PET-OMat-S (machine-learned potential) run on wurtzite InSb finished: energy of formation = -0.11 eV per atom [lab value: InSb (zincblende, F-43m): formation enthalpy = -30.5 kJ/mol (300 K)]
rev-vdW-DF2 run on TiTa2Ru5Al2 (space group P4/mmm), (110) surface, 8.7 Å film finished: work function = 4.92 eV